DFT results

WC run on Au2AgBi in P-6m2 finished: density of states within about 0.2 eV of the Fermi level = 0.411 states/eV per atom, mean Fermi velocity = 8.579 10⁵ m/s
PBEsol run on NiCuAl2 in Imm2 finished: density of states within about 0.2 eV of the Fermi level = 0.394 states/eV per atom, mean Fermi velocity = 6.528 10⁵ m/s, Drude plasma energy (mean over directions) = 6.382 eV, resistivity times mean free path, ρλ (mean over directions) = 9.437 10⁻¹⁶ Ω m²
r2SCAN run on Nb2W2Mo in Cm, +3% biaxial strain in the (001) plane finished: density of states within about 0.2 eV of the Fermi level = 0.522 states/eV per atom, energy relative to the unstrained cell = 31.39 meV/atom, mean in-plane stress, positive in tension = 10.31 GPa
PBE run on WC-type niobium nitride in P-6m2, at 5 GPa finished: density of states within about 0.2 eV of the Fermi level = 0.114 states/eV per atom
LAK run on Cu2GaAl2 in P3m1, at 2 GPa finished: density of states within about 0.2 eV of the Fermi level = 0.232 states/eV per atom
r²SCAN+rVV10 run on Ta2W in Fmmm, +1.5% uniaxial strain along [100], other dimensions held finished: density of states within about 0.2 eV of the Fermi level = 0.893 states/eV per atom, mean Fermi velocity = 5.733 10⁵ m/s
PBE run on TaNbCo6 in P4/mmm (remark: doubtful: the differences between the cells may be largely numerical noise or rounding) finished: density of states within about 0.2 eV of the Fermi level = 1.021 states/eV per atom
PBEsol run on FeNiN in P4/mmm, +1.5% biaxial strain in the (001) plane finished: density of states within about 0.2 eV of the Fermi level = 0.736 states/eV per atom, mean Fermi velocity = 2.705 10⁵ m/s, spin polarisation near the Fermi level = -9.93 %, largest spin moment on one atom = 2.183 μB, energy relative to the unstrained cell = 6.241 meV/atom, mean in-plane stress, positive in tension = 6.918 GPa